{"formula": "VRh4Zn2In", "sg": "P4/mmm", "xc": "DFT-r2SCAN", "absorption of a small sphere in water (400 to 700 nm) [μm²/μm³]": 8.8, "absorption of a small sphere in water (700 to 1350 nm) [μm²/μm³]": 3.4}